{"compound": "amorphous Ga-Zn mixed oxide with a molar Ga-to-Zn ratio of 1:5", "system": "Zn atom (bonded to 4 O; 3.64 Å from the defect) at interstitial H (charge -1; as H on metal; nearest metals Zn at 1.6 Å, Zn at 1.7 Å, Zn at 3.1 Å, Zn at 3.5 Å and Ga at 3.5 Å)", "method": "HSE06 on r2SCAN geometries", "remark": "such values missed their lab check; a learned potential made the glass; usually not the lowest form at this charge; includes a lasting rearrangement of the glass", "QCC C_Q for Zn-67 [MHz]": -15.9}